Relaxed structures from a DFT study of B on Ga's site at the Sb core of the 30° Shockley partial in GaSb (F-43m)

They can include metastable forms and reference structures, such as a clean host or a free molecule. Learned potentials proposed many of the starting structures, and made any amorphous part.

The defect in the dipole's cell (BGa287Sb288), relaxed in r2SCAN:
576
Lattice="23.1983 -21.2788 1.0439 21.9976 21.2788 -0.9209 0 0 17.3492" pbc="T T T"
Sb 13.519 10.178 -0.387
Ga 31.139 11.133 -0.317
Sb 18.603 6.628 -0.197
Sb 26.151 6.645 -0.164
Ga 21.115 7.509 -0.162
Ga 28.65 7.541 -0.223
Sb 21.091 10.165 -0.176
Sb 28.643 10.206 -0.229
Ga 23.599 11.046 -0.171
Ga 16.045 11.054 -0.248
Sb 16.075 13.719 -0.219
Ga 26.114 14.584 -0.165
Sb 23.717 3.094 -0.078
Ga 18.663 3.971 -0.125
Ga 26.212 3.987 -0.106
Sb 23.61 13.702 -0.133
Ga 18.6 14.597 -0.144
Sb 26.123 17.24 -0.084
Sb 18.66 17.256 -0.055
Ga 21.183 18.155 -0.026
Ga 16.441 0.417 0.06
Ga 23.832 0.439 0.052
Sb 13.999 -0.542 0.154
Ga 13.987 -3.224 0.309
Ga 29.064 -3.098 0.264
Sb 31.691 -7.505 0.434
Sb 34.227 -3.878 0.434
B 11.6 -6.766 0.516
Ga 34.21 -6.565 0.535
Sb 11.605 -4.448 0.509
Sb 9.357 -7.492 0.62
Ga 6.612 -3.14 0.775
Ga 36.774 -3.034 0.929
Sb 6.656 -0.465 0.936
Ga 4.221 0.477 1.048
Sb 44.597 -0.457 1.182
Ga 42.121 0.449 1.247
Sb 4.571 3.118 1.305
Sb 36.935 -0.388 1.406
Ga 7.133 3.968 1.374
Sb 7.184 6.634 1.479
Ga 37.315 4.063 1.623
Sb 37.35 6.703 1.659
Ga 9.718 7.494 1.692
Sb 12.359 3.025 1.831
Sb 34.831 3.221 1.825
Ga 32.361 7.562 1.795
Sb 32.342 10.201 1.824
Ga 12.257 11.096 1.753
Ga 14.863 3.965 1.95
Sb 14.812 6.627 1.862
Sb 29.889 6.638 1.935
Sb 17.315 10.175 1.934
Ga 27.358 11.045 1.943
Sb 10.391 -0.746 2.002
Ga 29.948 3.981 2.003
Sb 22.38 6.629 2.014
Ga 17.33 7.514 1.956
Ga 24.883 7.51 2.004
Sb 24.858 10.164 1.99
Ga 19.832 11.054 1.989
Sb 19.85 13.713 2.028
Sb 27.399 13.693 1.957
Ga 22.364 14.596 2.045
Sb 32.52 -0.437 2.132
Sb 19.943 3.092 2.067
Sb 27.464 3.09 2.065
Ga 22.446 3.975 2.077
Sb 22.405 17.254 2.136
Ga 24.911 18.151 2.112
Sb 25.131 -0.454 2.211
Ga 20.095 0.444 2.242
Ga 27.623 0.435 2.167
Ga 22.765 -17.264 2.349
Sb 17.608 -0.45 2.291
Ga 12.736 0.415 2.26
Sb 20.261 -18.163 2.383
Sb 22.831 -14.609 2.431
Ga 25.342 -13.726 2.442
Ga 22.821 -6.64 2.442
Sb 22.767 -3.986 2.371
Ga 17.749 -3.101 2.394
Ga 25.27 -3.106 2.374
Ga 17.846 -13.703 2.494
Sb 17.848 -11.054 2.522
Sb 25.366 -11.067 2.474
Ga 20.346 -10.174 2.473
Ga 27.882 -10.19 2.52
Sb 12.699 -7.488 2.451
Sb 20.318 -7.521 2.458
Sb 27.873 -7.53 2.494
Ga 15.241 -6.659 2.49
Sb 15.268 -4.008 2.483
Sb 30.351 -3.981 2.477
Ga 32.862 -3.055 2.53
Ga 12.817 -10.151 2.607
Ga 30.39 -6.641 2.576
Ga 10.351 -3.345 2.594
Sb 32.942 -11.102 2.686
Sb 35.479 -7.502 2.74
Ga 34.809 0.708 2.661
Ga 7.917 -6.716 2.776
Sb 7.842 -4.079 2.89
Ga 38.013 -6.652 2.982
Ga 8.134 0.413 2.992
Sb 38.066 -3.99 3.071
Ga 40.615 -3.123 3.168
Sb 3.051 -0.46 3.219
Ga 0.578 0.456 3.286
Sb 40.888 -0.467 3.401
Ga 38.421 0.401 3.504
Sb 8.444 3.04 3.527
Sb 38.536 3.094 3.735
Ga 36.095 7.605 3.828
Ga 11.003 3.875 3.923
Sb 10.998 6.568 3.892
Ga 33.626 4.176 3.984
Sb 33.588 6.784 3.978
Ga 13.517 7.498 4.004
Sb 13.52 10.179 3.95
Ga 31.096 11.055 4.018
Sb 18.602 6.632 4.141
Ga 28.637 7.518 4.111
Sb 28.602 10.168 4.106
Ga 16.043 11.062 4.09
Sb 16.065 13.729 4.123
Ga 26.15 14.593 4.149
Sb 16.153 3.09 4.163
Sb 31.209 3.094 4.156
Ga 18.668 3.976 4.216
Ga 26.205 3.97 4.229
Sb 26.143 6.625 4.17
Ga 21.115 7.512 4.174
Sb 21.096 10.169 4.158
Ga 23.606 11.052 4.162
Sb 23.635 13.71 4.191
Ga 18.591 14.6 4.2
Sb 26.162 17.252 4.247
Ga 31.276 0.411 4.31
Sb 23.713 3.087 4.256
Sb 18.64 17.259 4.298
Ga 21.16 18.154 4.318
Sb 21.391 -0.451 4.396
Sb 28.806 -0.456 4.392
Ga 16.294 0.445 4.431
Ga 23.878 0.435 4.372
Sb 23.998 -18.159 4.511
Ga 26.522 -17.263 4.525
Ga 21.502 -3.104 4.528
Sb 13.794 -0.479 4.548
Ga 19.02 -17.266 4.571
Sb 19.079 -14.608 4.645
Sb 26.594 -14.606 4.614
Ga 21.579 -13.721 4.608
Sb 21.592 -11.064 4.64
Ga 24.1 -10.183 4.638
Sb 24.079 -7.527 4.62
Ga 26.592 -6.652 4.647
Ga 19.03 -6.643 4.61
Sb 19.009 -3.991 4.56
Sb 26.54 -3.997 4.567
Ga 14.008 -3.127 4.648
Ga 29.048 -3.101 4.608
Ga 29.121 -13.732 4.678
Sb 29.156 -11.066 4.703
Ga 16.589 -10.171 4.694
Sb 16.522 -7.525 4.658
Sb 14.089 -11.028 4.758
Ga 31.682 -10.182 4.826
Sb 31.696 -7.504 4.771
Ga 11.548 -6.655 4.767
Sb 34.247 -3.88 4.769
Ga 34.219 -6.566 4.87
Sb 11.525 -3.99 4.863
Sb 9.08 -7.577 4.972
Ga 6.67 -3.147 5.107
Ga 36.817 -3.076 5.246
Sb 6.919 -0.483 5.212
Ga 34.899 0.704 5.174
Ga 4.419 0.451 5.335
Sb 44.509 -0.456 5.554
Ga 42.031 0.454 5.636
Sb 4.598 3.108 5.63
Sb 37.183 -0.456 5.69
Ga 7.144 3.969 5.688
Sb 7.195 6.636 5.8
Ga 37.335 4.086 5.911
Sb 37.347 6.73 5.979
Ga 9.726 7.496 6.021
Sb 34.873 3.204 6.073
Ga 12.258 11.099 6.091
Sb 12.325 3.026 6.19
Sb 14.802 6.621 6.206
Ga 32.351 7.577 6.181
Sb 32.338 10.212 6.184
Ga 14.85 3.954 6.295
Ga 29.937 3.983 6.303
Sb 22.379 6.626 6.349
Sb 29.879 6.638 6.275
Ga 17.324 7.51 6.294
Ga 24.88 7.503 6.337
Sb 17.315 10.172 6.267
Sb 24.846 10.156 6.329
Ga 19.834 11.049 6.323
Ga 27.345 11.031 6.288
Sb 27.335 13.681 6.326
Sb 32.746 -0.377 6.411
Sb 19.949 3.093 6.403
Sb 27.455 3.086 6.406
Ga 22.45 3.973 6.414
Sb 19.86 13.708 6.356
Ga 22.376 14.595 6.37
Ga 24.922 18.156 6.435
Ga 20.124 0.444 6.539
Sb 22.416 17.253 6.46
Sb 17.645 -0.452 6.561
Sb 25.093 -0.46 6.577
Ga 27.572 0.432 6.55
Sb 20.244 -18.159 6.727
Ga 22.754 -17.261 6.692
Sb 22.758 -3.989 6.713
Ga 17.753 -3.104 6.721
Ga 25.261 -3.112 6.715
Sb 22.823 -14.605 6.772
Ga 17.846 -13.693 6.824
Ga 25.335 -13.716 6.781
Sb 25.364 -11.059 6.812
Ga 20.338 -10.169 6.811
Sb 20.293 -7.518 6.789
Sb 27.88 -7.52 6.831
Ga 22.802 -6.643 6.776
Sb 15.274 -4.01 6.804
Sb 30.374 -3.959 6.808
Ga 12.571 0.421 6.765
Sb 17.839 -11.045 6.857
Ga 27.884 -10.182 6.859
Sb 12.824 -7.574 6.922
Ga 15.306 -6.663 6.857
Ga 30.401 -6.625 6.909
Ga 32.89 -3.015 6.852
Sb 32.945 -11.102 7.021
Ga 12.844 -10.21 6.957
Sb 35.476 -7.5 7.082
Ga 10.307 -3.261 7.139
Ga 7.826 -6.726 7.167
Ga 38.008 -6.647 7.334
Sb 7.82 -4.088 7.262
Sb 38.046 -3.982 7.439
Ga 40.589 -3.108 7.519
Sb 3.108 -0.452 7.479
Ga 7.941 0.476 7.5
Ga 0.632 0.457 7.563
Sb 10.293 -0.669 7.752
Sb 40.761 -0.442 7.797
Ga 38.275 0.504 7.942
Sb 8.397 3.088 7.887
Sb 38.499 3.169 8.084
Sb 10.988 6.582 8.236
Ga 36.102 7.581 8.182
Ga 10.98 3.896 8.274
Ga 33.639 4.011 8.296
Sb 33.622 6.668 8.303
Ga 13.513 7.505 8.344
Sb 13.522 10.183 8.287
Sb 28.593 10.153 8.447
Ga 16.049 11.057 8.426
Ga 31.075 11.063 8.36
Sb 16.172 3.09 8.499
Sb 31.174 3.119 8.483
Ga 18.675 3.987 8.55
Sb 18.608 6.64 8.478
Sb 26.129 6.622 8.51
Ga 21.119 7.514 8.512
Ga 28.624 7.501 8.452
Sb 21.092 10.169 8.498
Ga 23.599 11.047 8.503
Sb 16.082 13.722 8.455
Sb 23.602 13.703 8.541
Ga 18.609 14.599 8.53
Ga 26.101 14.588 8.509
Ga 31.403 0.476 8.554
Sb 23.708 3.083 8.597
Ga 26.201 3.969 8.569
Sb 26.123 17.243 8.59
Sb 18.662 17.258 8.619
Ga 21.185 18.154 8.648
Sb 21.338 -0.451 8.748
Sb 28.91 -0.449 8.689
Ga 23.828 0.43 8.727
Ga 16.463 0.453 8.735
Sb 24.011 -18.159 8.838
Ga 26.532 -17.264 8.849
Sb 14.021 -0.479 8.826
Ga 19.012 -17.256 8.916
Sb 26.6 -14.607 8.941
Ga 21.571 -13.716 8.948
Sb 18.997 -3.987 8.903
Sb 26.548 -3.989 8.902
Ga 21.491 -3.103 8.869
Ga 29.061 -3.099 8.938
Sb 19.067 -14.598 8.986
Ga 29.129 -13.74 9.008
Sb 21.588 -11.059 8.977
Sb 29.158 -11.072 9.037
Ga 16.584 -10.178 9.04
Ga 24.097 -10.179 8.977
Sb 16.548 -7.528 9.034
Sb 24.072 -7.523 8.955
Ga 19.044 -6.641 8.968
Ga 26.59 -6.647 8.981
Ga 14.037 -3.141 8.982
Sb 14.085 -11.05 9.133
Sb 31.691 -7.504 9.108
Sb 34.228 -3.876 9.108
Ga 31.682 -10.183 9.161
Ga 11.611 -6.824 9.179
Ga 34.211 -6.563 9.21
Sb 11.629 -4.211 9.185
Sb 9.082 -7.584 9.311
Ga 6.61 -3.131 9.447
Ga 36.775 -3.031 9.603
Sb 6.651 -0.454 9.609
Ga 4.215 0.48 9.721
Sb 44.597 -0.456 9.856
Ga 42.121 0.451 9.92
Sb 4.567 3.121 9.979
Ga 7.123 3.987 10.049
Sb 36.935 -0.384 10.079
Sb 7.181 6.649 10.153
Ga 37.309 4.081 10.303
Sb 37.338 6.726 10.347
Ga 9.719 7.498 10.368
Ga 12.259 11.098 10.429
Sb 12.363 3.045 10.508
Sb 34.83 3.225 10.5
Sb 14.815 6.638 10.539
Ga 32.358 7.565 10.472
Sb 32.34 10.203 10.5
Ga 14.869 3.978 10.626
Sb 29.886 6.633 10.61
Ga 17.334 7.52 10.632
Sb 17.318 10.18 10.61
Ga 27.346 11.036 10.624
Sb 10.37 -0.677 10.68
Sb 19.943 3.093 10.743
Sb 27.462 3.086 10.74
Ga 29.947 3.978 10.679
Sb 22.376 6.626 10.69
Ga 24.878 7.504 10.68
Sb 24.847 10.158 10.669
Ga 19.836 11.056 10.666
Sb 19.857 13.715 10.707
Sb 27.34 13.687 10.659
Ga 22.373 14.597 10.729
Sb 32.52 -0.435 10.806
Ga 27.621 0.432 10.843
Ga 22.445 3.972 10.753
Sb 22.406 17.254 10.811
Ga 24.912 18.15 10.788
Sb 25.129 -0.457 10.886
Ga 12.738 0.437 10.939
Ga 20.096 0.444 10.918
Ga 22.764 -17.263 11.022
Sb 22.763 -3.988 11.046
Ga 25.267 -3.109 11.05
Sb 17.61 -0.448 10.964
Sb 20.26 -18.161 11.054
Sb 22.829 -14.607 11.102
Ga 25.342 -13.725 11.115
Sb 25.363 -11.066 11.146
Sb 20.297 -7.519 11.144
Ga 22.806 -6.642 11.121
Ga 17.749 -3.101 11.072
Ga 17.838 -13.696 11.174
Sb 17.837 -11.047 11.202
Ga 20.337 -10.171 11.152
Ga 27.881 -10.191 11.193
Sb 27.87 -7.53 11.166
Ga 15.3 -6.662 11.221
Ga 30.388 -6.641 11.249
Sb 15.269 -4.008 11.16
Sb 30.35 -3.981 11.151
Ga 32.861 -3.054 11.204
Ga 12.844 -10.208 11.343
Ga 10.338 -3.266 11.292
Ga 34.81 0.71 11.334
Sb 32.944 -11.099 11.36
Sb 12.821 -7.569 11.408
Sb 35.481 -7.501 11.414
Ga 7.832 -6.715 11.495
Sb 7.844 -4.073 11.559
Ga 38.016 -6.651 11.656
Sb 38.067 -3.989 11.744
Ga 8.114 0.45 11.667
Ga 40.617 -3.123 11.842
Sb 3.053 -0.46 11.896
Ga 0.579 0.456 11.961
Sb 40.89 -0.467 12.075
Ga 38.423 0.401 12.176
Sb 8.434 3.065 12.203
Sb 38.537 3.094 12.405
Ga 36.095 7.605 12.543
Ga 11 3.877 12.602
Sb 10.997 6.57 12.57
Sb 13.52 10.179 12.627
Ga 33.626 4.174 12.66
Sb 33.587 6.782 12.654
Ga 13.517 7.499 12.682
Ga 31.095 11.053 12.696
Sb 16.152 3.089 12.838
Sb 31.209 3.093 12.833
Sb 18.602 6.632 12.818
Sb 26.142 6.624 12.845
Ga 28.636 7.517 12.785
Sb 21.096 10.169 12.837
Sb 28.601 10.167 12.783
Ga 16.043 11.062 12.766
Ga 23.606 11.052 12.844
Sb 16.066 13.729 12.798
Sb 23.713 3.086 12.932
Ga 18.667 3.975 12.892
Ga 26.204 3.969 12.904
Ga 21.115 7.512 12.852
Sb 23.636 13.71 12.887
Ga 18.592 14.599 12.876
Ga 26.151 14.593 12.866
Sb 26.162 17.253 12.925
Ga 23.878 0.435 13.048
Ga 31.277 0.41 12.986
Sb 18.642 17.257 12.972
Ga 21.162 18.153 12.995
Sb 21.391 -0.452 13.073
Sb 28.806 -0.456 13.067
Ga 16.293 0.444 13.103
Sb 23.998 -18.159 13.184
Ga 19.02 -17.266 13.244
Ga 26.521 -17.262 13.201
Sb 19.01 -3.992 13.239
Sb 26.541 -3.997 13.242
Ga 21.503 -3.104 13.206
Sb 13.794 -0.482 13.219
Sb 19.079 -14.608 13.318
Sb 26.594 -14.605 13.288
Ga 21.58 -13.721 13.281
Sb 21.593 -11.064 13.314
Ga 24.1 -10.184 13.312
Sb 24.08 -7.528 13.293
Ga 26.593 -6.653 13.32
Ga 19.031 -6.644 13.321
Ga 14.008 -3.131 13.325
Ga 29.048 -3.101 13.283
Ga 29.12 -13.73 13.357
Sb 29.156 -11.064 13.378
Ga 16.588 -10.169 13.384
Sb 16.521 -7.524 13.406
Sb 31.696 -7.503 13.443
Sb 34.247 -3.88 13.442
Sb 14.089 -11.027 13.51
Ga 31.682 -10.181 13.501
Ga 34.219 -6.566 13.543
Sb 11.523 -3.99 13.539
Sb 9.075 -7.578 13.646
Ga 11.547 -6.655 13.609
Ga 6.67 -3.145 13.772
Ga 34.899 0.702 13.847
Ga 36.817 -3.078 13.919
Sb 6.921 -0.482 13.885
Ga 4.421 0.451 14.014
Sb 44.511 -0.457 14.229
Ga 42.033 0.451 14.309
Sb 4.596 3.108 14.306
Sb 37.184 -0.459 14.362
Ga 7.142 3.968 14.372
Sb 7.194 6.635 14.481
Ga 37.342 4.067 14.59
Sb 34.874 3.2 14.748
Sb 37.361 6.705 14.665
Ga 9.724 7.495 14.699
Ga 12.257 11.098 14.766
Sb 12.319 3.005 14.867
Sb 14.798 6.611 14.882
Ga 32.353 7.571 14.857
Sb 17.312 10.167 14.944
Sb 32.34 10.206 14.859
Ga 14.842 3.941 14.972
Ga 29.938 3.986 14.979
Sb 22.383 6.628 15.026
Sb 29.881 6.642 14.95
Ga 17.32 7.504 14.97
Ga 24.886 7.508 15.014
Sb 24.855 10.161 15.007
Ga 19.831 11.047 15.001
Ga 27.355 11.038 14.969
Sb 19.855 13.706 15.036
Sb 27.392 13.685 15.027
Sb 32.747 -0.379 15.086
Sb 19.949 3.092 15.078
Sb 27.457 3.09 15.081
Ga 22.45 3.974 15.09
Ga 22.369 14.594 15.055
Sb 22.416 17.253 15.137
Ga 24.923 18.156 15.112
Sb 17.642 -0.458 15.235
Ga 20.122 0.443 15.215
Ga 27.574 0.435 15.226
Sb 25.096 -0.457 15.253
Sb 20.246 -18.161 15.399
Ga 22.755 -17.263 15.366
Sb 22.825 -14.607 15.444
Sb 22.763 -3.988 15.389
Ga 17.752 -3.109 15.397
Ga 25.265 -3.109 15.39
Ga 12.566 0.395 15.443
Ga 17.853 -13.7 15.502
Ga 25.337 -13.717 15.456
Sb 17.849 -11.051 15.536
Sb 25.367 -11.059 15.485
Ga 20.347 -10.174 15.49
Ga 27.886 -10.182 15.535
Sb 20.318 -7.522 15.475
Sb 27.883 -7.52 15.504
Ga 22.82 -6.642 15.456
Sb 15.271 -4.017 15.481
Sb 30.375 -3.959 15.483
Ga 32.891 -3.016 15.526
Ga 15.232 -6.665 15.593
Ga 30.404 -6.625 15.583
Sb 32.944 -11.102 15.696
Ga 12.817 -10.148 15.693
Sb 35.474 -7.501 15.756
Ga 10.318 -3.34 15.838
Sb 12.692 -7.489 15.889
Ga 7.904 -6.727 15.878
Sb 7.81 -4.092 15.93
Ga 38.005 -6.648 16.008
Sb 38.046 -3.984 16.113
Ga 40.59 -3.112 16.194
Sb 3.11 -0.453 16.157
Ga 7.964 0.44 16.176
Ga 0.633 0.457 16.239
Sb 10.31 -0.739 16.435
Sb 40.766 -0.448 16.472
Ga 38.279 0.489 16.616
Sb 8.405 3.062 16.559
Sb 38.508 3.15 16.759
Ga 10.98 3.886 16.949
Sb 10.986 6.574 16.91
Ga 36.107 7.563 16.855
Ga 33.641 4.006 16.97
Sb 33.625 6.662 16.978
Ga 13.51 7.498 17.018
Ga 31.405 0.475 17.229
Sb 16.159 3.062 17.173
Sb 31.175 3.119 17.157
Sb 21.342 -0.446 17.423
Sb 28.912 -0.448 17.364
Sb 24.011 -18.16 17.514
Ga 26.533 -17.265 17.526
Ga 21.496 -3.099 17.543
Ga 19.017 -17.264 17.591
Sb 26.6 -14.608 17.617
Ga 21.579 -13.721 17.623
Sb 24.089 -7.524 17.631
Ga 19.058 -6.64 17.64
Sb 19.002 -3.986 17.577
Sb 26.552 -3.988 17.577
Sb 19.077 -14.606 17.66
Ga 29.129 -13.743 17.688
Sb 21.599 -11.064 17.652
Sb 29.158 -11.074 17.714
Ga 16.589 -10.182 17.715
Ga 24.105 -10.18 17.652
Sb 16.564 -7.53 17.707
Ga 26.602 -6.645 17.657
Sb 14.094 -11.067 17.807
Ga 31.681 -10.184 17.837
